Computed values

wurtzite CdTe, neutral Cd on the Te site, 36-atom supercell by PBE (remark: doubtful) => net magnetic moment of the simulation cell (spin only) 0.246 μ_B, largest on-site spin moment 0.017 μ_B
ordered Sc0.5Al0.5BN2 in Pm, neutral vacancy on the Al sublattice, 32-atom supercell by B3LYP (remark: doubtful: the moment doesn't fit the electron count, so bands are partly filled on this k-mesh) => calculated widest DOS gap near the Fermi level EF 1.708 eV, calculated E_LUMO − E_HOMO 0.000 eV, net magnetic moment of the simulation cell (spin only) 2.25 μ_B, largest on-site spin moment 0.371 μ_B